Computed values

* H2O2/HCl oxidation of the Ge-Ge bond in Ge(OH)3-GeH3, a cluster model of germanium, in water, 3 further explicit waters, etchant at 1 mol/L, its parts already together, multistep oxidation: ωB97M-V/SMD//B3LYP-D4 (remark: this method missed its lab check; a lower path may exist; ωB97M-V's barriers for Ge and SiGe are far above those from measured etch rates) overall free-energy barrier ΔG‡ (25 °C, largest climb from the reactants or any earlier minimum) 110.4 kJ mol⁻¹, common logarithm of the transition-state theory (TST) rate per bond per second with 1 molar pre-associated etchant at 25 °C -6.6
* NH2O⁻-induced Si–C bond scission in Si(OSiH3)2(OH)–CH3 (low-k OSG cluster model) in aqueous solution, 3 further explicit waters, etchant at 1 mol/L, associative path: ωB97M-V/C-PCM//B3LYP-D4 (remark: this method missed its lab check; B3LYP-D4 and ωB97M-V disagree, so the saddle may be misplaced) overall free-energy barrier ΔG‡ (25 °C, largest climb from the reactants or any earlier minimum) 147.6 kJ mol⁻¹, log10 of the reaction rate per bond in 1/s from the Eyring equation at 25 °C with 1 M etchant -13.1
* aqueous Si-O bond cleavage by F⁻ in the silylated oxide or low-k film cluster model Si(CH2CH2CF3)(CH3)2-OSiH3, 3 further explicit waters, etchant at 1 mol/L, associative path: ωB97M-V/SMD//B3LYP-D4 (remark: this method missed its lab check) overall free-energy barrier ΔG‡ (25 °C, largest climb from the reactants or any earlier minimum) 85.1 kJ mol⁻¹, log10 of the reaction rate per bond in 1/s from the Eyring equation at 25 °C with 1 M etchant -2.1, log_10 of the per-bond second-order Eyring rate constant (M⁻¹ s⁻¹) at 25 °C in the dilute limit -2.1
* Si–C bond cleavage in the SiC or SiCO cluster model Si(OH)2F-CH2SiH3 by NH2O⁻ in aqueous solution, 3 further explicit waters, etchant at 1 mol/L, a second alternative to the lowest path found, direct path with no adduct: r2SCAN-D4/SMD//B3LYP-D4 (remark: this method missed its lab check) overall free-energy barrier ΔG‡ (25 °C, largest climb from the reactants or any earlier minimum) 136.4 kJ mol⁻¹
* Si–H bond cleavage in the silicon cluster model Si(SiH3)2(OH)-H by NH2O⁻ in aqueous solution, 3 further explicit waters, etchant at 1 mol/L, associative path: LC-ωPBE-D3(BJ)/SMD//B3LYP-D4 (remark: this method missed its lab check) overall free-energy barrier ΔG‡ (25 °C, largest climb from the reactants or any earlier minimum) 56.2 kJ mol⁻¹, log10 of the reaction rate per bond in 1/s from the Eyring equation at 25 °C with 1 M etchant 2.9
* aqueous cleavage of the Si-C bond of SiH-CH2 at a corner of the cage Si4(CH2)6, whose other corners bear H (a cluster model of SiC) by HF, 3 further explicit waters, etchant at 1 mol/L, an alternative to the lowest path found, dissociative path: r2SCAN-D4/SMD//B3LYP-D4 (remark: this method missed its lab check) overall free-energy barrier ΔG‡ (25 °C, largest climb from the reactants or any earlier minimum) 184.4 kJ mol⁻¹
* the aqueous oxidation of the Si-Ge bond of Si(OH)3-GeH3 (a cluster model of SiGe) by ClO⁻, 3 further explicit waters, etchant at 1 mol/L, one-step oxidation: LC-ωPBE-D3(BJ)/SMD//B3LYP-D4 (remark: this method missed its lab check; only the oxidant's O transfer was searched, and its Cl transfer may be much faster; ωB97M-V's barriers for Ge and SiGe are far above those from measured etch rates) overall free-energy barrier ΔG‡ (25 °C, largest climb from the reactants or any earlier minimum) 44.8 kJ mol⁻¹, log10 of the reaction rate per bond in 1/s from the Eyring equation at 25 °C with 1 M etchant 4.9
* aqueous cleavage of the Si-O bond of Si(CH2CH2CF3)(OH)2-OSiH3 (a cluster model of a low-k film or a silane's monolayer) by HF2⁻, 3 further explicit waters, etchant at 1 mol/L, associative path: ωB97M-V/C-PCM//B3LYP-D4 (remark: this method missed its lab check) overall free-energy barrier ΔG‡ (25 °C, largest climb from the reactants or any earlier minimum) 57.2 kJ mol⁻¹, log10 of the reaction rate per bond in 1/s from the Eyring equation at 25 °C with 1 M etchant 2.8
* the aqueous cleavage of the B-O bond of [BF3-OSiH3]⁻ (a cluster model of borosilicate glass) by water, 3 further explicit waters, in pure water, direct path with no adduct: LC-ωPBE-D3(BJ)/SMD//B3LYP-D4 (remark: this method missed its lab check) overall free-energy barrier ΔG‡ (25 °C, largest climb from the reactants or any earlier minimum) 171.0 kJ mol⁻¹, log10 of the per-bond transition state theory rate in s⁻¹ at 25 °C in pure H2O -17.2
* Zr-O bond breaking by HF2⁻(aq) in ZrO2 modeled as a Zr(OH)2F-OZr(OH)3 cluster, 3 further explicit waters, etchant at 1 mol/L, an alternative to the lowest path found, a path on which the metal first binds the new group: LC-ωPBE-D3(BJ)/SMD//B3LYP-D4 (remark: this method missed its lab check; the metal has fewer neighbors than in many solids, so may react far more easily than its film; the metal may hold too few waters; ωB97M-V's barriers on metals are below measured ones; forms with a further bridge, which can be much lower, were left out) overall free-energy barrier ΔG‡ (25 °C, largest climb from the reactants or any earlier minimum) 59.6 kJ mol⁻¹
* aqueous cleavage of the Si-O bond of SiH(SiH3)2-OH (a cluster model of silicon) by acid hydrolysis with H3O⁺, 3 further explicit waters, etchant at 1 mol/L, associative path: ωB97M-V/C-PCM//B3LYP-D4 (remark: this method missed its lab check; probably too high, as the hydronium must stay beside the bond) overall free-energy barrier ΔG‡ (25 °C, largest climb from the reactants or any earlier minimum) 50.1 kJ mol⁻¹, log10 of the reaction rate per bond in 1/s from the Eyring equation at 25 °C with 1 M etchant 4.0
* reaction in which H3PO4 cleaves the Ge–N bond of GeF3-NH2, a model fragment of an oxidised germanium nitride surface, in an aqueous medium, 3 further explicit waters, etchant at 1 mol/L, associative path: LC-ωPBE-D3(BJ)/SMD//B3LYP-D4 (remark: this method missed its lab check) overall free-energy barrier ΔG‡ (25 °C, largest climb from the reactants or any earlier minimum) 93.5 kJ mol⁻¹, log10 of the reaction rate per bond in 1/s from the Eyring equation at 25 °C with 1 M etchant -3.6
* the aqueous cleavage of the Si-H bond of SiH(NH2)2-H (a cluster model of hydrogen-rich nitride or polysilazane) by HF2⁻, 3 further explicit waters, etchant at 1 mol/L, an alternative to the lowest path found, associative path: ωB97M-V/SMD//B3LYP-D4 (remark: this method missed its lab check) overall free-energy barrier ΔG‡ (25 °C, largest climb from the reactants or any earlier minimum) 100.2 kJ mol⁻¹
* aqueous Si-O scission with F⁻ as the etching species (Si(OSiH3)F2-OSiH3 cluster for SiO2), no further explicit waters, etchant at 1 mol/L, associative path: PBE0-D3(BJ)/SMD//B3LYP-D4 (remark: this method missed its lab check; rough, as its top isn't a saddle; with so few waters the barrier may be far off) overall free-energy barrier ΔG‡ (25 °C, largest climb from the reactants or any earlier minimum) 116.7 kJ mol⁻¹, log10 of the reaction rate per bond in 1/s from the Eyring equation at 25 °C with 1 M etchant -7.7
* aqueous cleavage of the Si-Si bond of SiH(NH2)2-SiH3 (a cluster model of silicon-rich nitride) by water, 3 further explicit waters, in pure water, associative path: ωB97M-V/SMD//B3LYP-D4 (remark: this method missed its lab check) overall free-energy barrier ΔG‡ (25 °C, largest climb from the reactants or any earlier minimum) 74.7 kJ mol⁻¹, log10 of the per-bond transition state theory rate in s⁻¹ at 25 °C in pure H2O -0.3
* the aqueous oxidation of the Ge-Ge bond of GeH(GeH3)(OH)-GeH3 (a cluster model of germanium) by peracetic acid with HF, 3 further explicit waters, etchant at 1 mol/L, its parts already together, multistep oxidation: ωB97M-V/C-PCM//B3LYP-D4 (remark: this method missed its lab check; B3LYP-D4 and ωB97M-V disagree, so the saddle may be misplaced; probably too high, as this functional overestimates saddles with a long O-O bond; ωB97M-V's barriers for Ge and SiGe are far above those from measured etch rates) overall free-energy barrier ΔG‡ (25 °C, largest climb from the reactants or any earlier minimum) 120.0 kJ mol⁻¹, common logarithm of the transition-state theory (TST) rate per bond per second with 1 molar pre-associated etchant at 25 °C -8.2
* two-HF pathway for Si–O cleavage in the Si(OSiH3)(OH)2-OH model of SiO2 in aqueous solution, 3 further explicit waters, etchant at 1 mol/L, its parts already together, associative path: r2SCAN-D4/SMD//B3LYP-D4 (remark: this method missed its lab check) overall free-energy barrier ΔG‡ (25 °C, largest climb from the reactants or any earlier minimum) 51.8 kJ mol⁻¹, common logarithm of the transition-state theory (TST) rate per bond per second with 1 molar pre-associated etchant at 25 °C 3.7
* Ge–Si bond oxidation reaction between Ge(SiH3)3-SiH3 (cluster representation of SiGe) and the aqueous H2O2/HF system, 3 further explicit waters, etchant at 1 mol/L, its parts already together, an alternative to the lowest path found, one-step oxidation: PBE0-D3(BJ)/SMD//B3LYP-D4 (remark: this method missed its lab check; ωB97M-V's barriers for Ge and SiGe are far above those from measured etch rates) overall free-energy barrier ΔG‡ (25 °C, largest climb from the reactants or any earlier minimum) 110.2 kJ mol⁻¹
* breaking of the Zr-O bond in a cluster model of ZrO2, ZrF3-OZr(OH)3, on reaction with H3PO4 in the aqueous phase, 3 further explicit waters, etchant at 1 mol/L, a second alternative to the lowest path found, a path on which the metal first binds the new group: LC-ωPBE-D3(BJ)/SMD//B3LYP-D4 (remark: this method missed its lab check; the metal has fewer neighbors than in many solids, so may react far more easily than its film; the metal may hold too few waters; ωB97M-V's barriers on metals are below measured ones; forms with a further bridge, which can be much lower, were left out) overall free-energy barrier ΔG‡ (25 °C, largest climb from the reactants or any earlier minimum) 46.2 kJ mol⁻¹
* breaking of the Zr-O bond in a cluster model of ZrO2, Zr(OH)3-OZr(OH)3, on reaction with HF in the aqueous phase, 6 further explicit waters, etchant at 1 mol/L, a path on which the metal first binds the new group: ωB97M-V/C-PCM//B3LYP-D4 (remark: this method missed its lab check; the vibrations don't confirm a saddle; the metal has fewer neighbors than in many solids, so may react far more easily than its film; the metal may hold too few waters; ωB97M-V's barriers on metals are below measured ones; forms with a further bridge, which can be much lower, were left out) overall free-energy barrier ΔG‡ (25 °C, largest climb from the reactants or any earlier minimum) 66.6 kJ mol⁻¹, log10 of the reaction rate per bond in 1/s from the Eyring equation at 25 °C with 1 M etchant 1.1
* acid hydrolysis of the Si–F bond in Si(OH)3-F by aqueous H3O⁺, 2 further explicit waters, etchant at 1 mol/L, associative path: r2SCAN-D4/SMD//B3LYP-D4 (remark: this method missed its lab check; probably too high, as the hydronium must stay beside the bond) overall free-energy barrier ΔG‡ (25 °C, largest climb from the reactants or any earlier minimum) 83.0 kJ mol⁻¹, log10 of the reaction rate per bond in 1/s from the Eyring equation at 25 °C with 1 M etchant -1.7
* water-mediated, AcOH-assisted scission of the Si–N bond in Si(OH)3–N(SiH3)2 (silicon nitride cluster model) in aqueous solution, 3 further explicit waters, etchant at 1 mol/L, an alternative to the lowest path found, associative path: ωB97M-V/SMD//B3LYP-D4 (remark: this method missed its lab check; ωB97M-V's Si-N barriers are far below those from measured etch rates) overall free-energy barrier ΔG‡ (25 °C, largest climb from the reactants or any earlier minimum) 82.7 kJ mol⁻¹
* breaking of the Al-N bond in a cluster model of AlN, AlF2(H2O)-NHAl(OH)2(H2O), on reaction with HF in the aqueous phase, 3 further explicit waters, etchant at 1 mol/L, a path on which the metal first binds the new group: PBE0-D3(BJ)/SMD//B3LYP-D4 (remark: this method missed its lab check; the metal has fewer neighbors than in many solids, so may react far more easily than its film; the metal may hold too few waters; ωB97M-V's barriers on metals are below measured ones; forms with a further bridge, which can be much lower, were left out) overall free-energy barrier ΔG‡ (25 °C, largest climb from the reactants or any earlier minimum) 39.2 kJ mol⁻¹, log10 of the reaction rate per bond in 1/s from the Eyring equation at 25 °C with 1 M etchant 5.9
* oxidation by aqueous H2O2 of the Si–Si bond in silicon modeled as a SiH(SiH3)2–SiH3 cluster, 2 further explicit waters, etchant at 1 mol/L, multistep oxidation: ωB97M-V/C-PCM//B3LYP-D4 (remark: this method missed its lab check) overall free-energy barrier ΔG‡ (25 °C, largest climb from the reactants or any earlier minimum) 139.6 kJ mol⁻¹, log10 of the reaction rate per bond in 1/s from the Eyring equation at 25 °C with 1 M etchant -11.7